At the r2SCAN level, the 193Ir Mössbauer parameters of FeIrRuW in Pmmm shows a quadrupole splitting ΔEQ of Ir of 1.74 mm/s, an iridium electric field gradient (Vzz) of 10.0 ×10²¹ V/m² and an electric field gradient asymmetry η at the iridium nucleus of 0.90. At the r2SCAN level, the 197Au Mössbauer parameters of AuCoSn4 in P4/mmm shows a quadrupole splitting ΔEQ of Au of 0.00 mm/s, a gold electric field gradient (Vzz) of -0.01 ×10²¹ V/m² and an electric field gradient asymmetry η at the gold nucleus of 0.00. At the r2SCAN level, the 193Ir Mössbauer parameters of IrLa2MgO6 in R-3 shows a quadrupole splitting ΔEQ of Ir of -4.49 mm/s, an iridium electric field gradient (Vzz) of -26.0 ×10²¹ V/m² and an electric field gradient asymmetry η at the iridium nucleus of 0.87. According to r2SCAN, the 197Au Mössbauer parameters of AuLaZn3 in Cmcm has a quadrupole splitting ΔEQ of Au of 1.54 mm/s, a gold electric field gradient (Vzz) of 14.1 ×10²¹ V/m² and an electric field gradient asymmetry η at the gold nucleus of 0.43. According to r2SCAN, the 197Au Mössbauer parameters of Al3AuCu2Zr3 in P-62m has a quadrupole splitting ΔEQ of Au of -0.98 mm/s, a gold electric field gradient (Vzz) of -9.28 ×10²¹ V/m² and an electric field gradient asymmetry η at the gold nucleus of 0.00. At the r2SCAN level, the 193Ir Mössbauer spectrum of Mg4IrGe in C2/c shows a quadrupole splitting ΔEQ of Ir of -7.01 mm/s, an iridium electric field gradient (Vzz) of -45.4 ×10²¹ V/m² and an electric field gradient asymmetry η at the iridium nucleus of 0.09. According to r²SCAN+rVV10, the 197Au Mössbauer spectrum of BaAu4SnSb2 in P4/mmm has a quadrupole splitting ΔEQ of Au of 1.53 mm/s, a gold electric field gradient (Vzz) of 12.8 ×10²¹ V/m² and an electric field gradient asymmetry η at the gold nucleus of 0.90. At the r2SCAN level, the 193Ir Mössbauer spectrum of Ir2ZrGe in Cmcm shows a quadrupole splitting ΔEQ of Ir of 2.91 mm/s, an iridium electric field gradient (Vzz) of 17.6 ×10²¹ V/m² and an electric field gradient asymmetry η at the iridium nucleus of 0.69. According to r2SCAN, the 197Au Mössbauer parameters of AuIn2La3 in P4/mmm has a quadrupole splitting ΔEQ of Au of 0.53 mm/s, a gold electric field gradient (Vzz) of 4.97 ×10²¹ V/m² and an electric field gradient asymmetry η at the gold nucleus of 0.00. According to r2SCAN, the 197Au Mössbauer parameters of AuPd8Sn6 in R-3 has a quadrupole splitting ΔEQ of Au of 1.86 mm/s, a gold electric field gradient (Vzz) of 17.6 ×10²¹ V/m² and an electric field gradient asymmetry η at the gold nucleus of 0.00. At the r2SCAN level, the 197Au Mössbauer spectrum of Cs5Au2Po in I4/mcm shows a quadrupole splitting ΔEQ of Au of -1.41 mm/s, a gold electric field gradient (Vzz) of -12.3 ×10²¹ V/m² and an electric field gradient asymmetry η at the gold nucleus of 0.70. According to r2SCAN, the 193Ir Mössbauer parameters of Ca2Ga4IrZn3 in P-4m2 has a quadrupole splitting ΔEQ of Ir of -2.00 mm/s, an iridium electric field gradient (Vzz) of -13.0 ×10²¹ V/m² and an electric field gradient asymmetry η at the iridium nucleus of 0.00. According to r2SCAN, the 197Au Mössbauer spectrum of Pd3AuSb6Te2 in R-3 has a quadrupole splitting ΔEQ of Au of -0.25 mm/s, a gold electric field gradient (Vzz) of -2.38 ×10²¹ V/m² and an electric field gradient asymmetry η at the gold nucleus of 0.00. At the r2SCAN level, the 197Au Mössbauer parameters of Au2Ba4Pt in C2/m shows a quadrupole splitting ΔEQ of Au of -0.10 mm/s, a gold electric field gradient (Vzz) of -0.96 ×10²¹ V/m² and an electric field gradient asymmetry η at the gold nucleus of 0.05. At the r2SCAN level, the 197Au Mössbauer parameters of AuGaSr3 in C2/m shows a quadrupole splitting ΔEQ of Au of -1.03 mm/s, a gold electric field gradient (Vzz) of -8.84 ×10²¹ V/m² and an electric field gradient asymmetry η at the gold nucleus of 0.81. At the r2SCAN level, the 193Ir Mössbauer spectrum of La4Ir2Au5 in P2/m shows a quadrupole splitting ΔEQ of Ir of 4.87 mm/s, an iridium electric field gradient (Vzz) of 27.9 ×10²¹ V/m² and an electric field gradient asymmetry η at the iridium nucleus of 0.91.